Computed values

interstitial H at the coincidence interface of Si-terminated CoSi2(111) with two sheets of graphene, one solute atom per 1.10 nm², matched at 3:7 surface cells, rotated by 10.9°, graphene strained by 0.1% and 0.1% by r2SCAN+rVV10 (remark: not checked against measurements; an idealized interface, with no sites tried inside the graphene) => segregation energy for the energetically preferred site, interstitial solute in bulk CoSi2 as reference (negative = stable segregation) -1.40 eV
interstitial F at the Σ5 (310)[001] symmetric tilt grain boundary in fluorite CoSi2, one solute atom per 0.89 nm² by r²SCAN (remark: not checked against measurements) => segregation energy for the energetically preferred site, interstitial solute in bulk CoSi2 as reference (negative = stable segregation) -2.69 eV
interstitial O at the coincidence interface of Si-terminated CoSi2(111) with Si-terminated 3C-SiC(111), one solute atom per 1.10 nm², matched at 9:13 surface cells, rotated by 13.9°, SiC strained by 1.5% and 1.5% by PBEsol (remark: not checked against measurements; an idealized interface, with no sites tried inside the SiC) => segregation energy for the energetically preferred site, interstitial solute in bulk CoSi2 as reference (negative = stable segregation) -1.71 eV